Calculated properties

We ran r²SCAN+rVV10 on a (111) slab of face-centered cubic lead and found that its surface energy per unit area is 0.48 J/m². Experimentally, Pb (fcc, Fm-3m) has a mean surface energy of 0.61 J/m² (value for 0 K). When a (101) slab of MoNiB2 (Pnma) (spin-restricted) is calculated with r²SCAN, the surface energy per unit area is 2.93 J/m². We ran r²SCAN on a (0001) slab of KLa4Ti3NbO15 (P-3) and found that its surface energy per unit area is 0.87 J/m². When a (112) slab of WNiB2 (Pnma) (spin-restricted) is calculated with r²SCAN, the surface energy per unit area is 2.76 J/m². We ran PBEsol on a (20-21) slab of ScCuCd (P-62m) and found that its surface energy per unit area is 1.36 J/m². When the (11-20) surface of PrPd2Al3 (P6/mmm) is calculated with r²SCAN, the surface energy per unit area is 1.52 J/m². When the (221) surface of Nb6GeSb (Pm-3) is calculated with r²SCAN, the surface energy per unit area is 2.03 J/m². We ran r²SCAN on a (311) slab of zinc-blende gallium phosphide (F-43m) (remark: may be polar) and found that its surface energy per unit area is 1.14 J/m². Experiment gives GaP (F-43m) a surface energy of 2 J/m² (single crystal, (111) face, indentation bend fracture). When a (01-12) slab of hexagonal lanthanum oxide is calculated with r²SCAN, the surface energy per unit area is 0.87 J/m². We ran r²SCAN on a (001) slab of La3Mg2Ag3Cd (Amm2) and found that its surface energy per unit area is 0.89 J/m². When the (110) surface of Sn6As2P3S (Cmmm) is calculated with r²SCAN, the surface energy per unit area is 0.38 J/m². When a (101) slab of tetragonal sodium alanate is calculated with r²SCAN, the surface energy per unit area is 0.24 J/m². When the (10-11) surface of LaAuCd (P-62m) is calculated with r²SCAN, the surface energy per unit area is 0.99 J/m². We ran PBEsol on a (111) slab of TiAu2Cd (Fm-3m) and found that its surface energy per unit area is 1.28 J/m². We ran r²SCAN on the (110) surface of Nd3InC (Pm-3m) and found that its surface energy per unit area is 1.05 J/m². We ran r²SCAN+rVV10 on a (100) slab of rock-salt cesium chloride (Fm-3m) and found that its surface energy per unit area is 0.16 J/m².